DFT results

r²SCAN on HSE06 geometries predicts that a Ti–vacancy defect pair (Ti_In–V_In) in bixbyite In₂O₃ (space group Ia-3, cubic) (charge -1, spin 1/2, on the In site with 6 O at a mean 2.18 Å and the In site with 6 O at a mean 2.19 Å, about C1 symmetry, nucleus: In with 6 O at 2.13 to 2.23 Å, 4.7 Å from the atom with the most spin) (remark: this charge is never the stable one; the sign means little, as η is near 1) has an e²Qq/h of ¹¹⁵In of -106 MHz.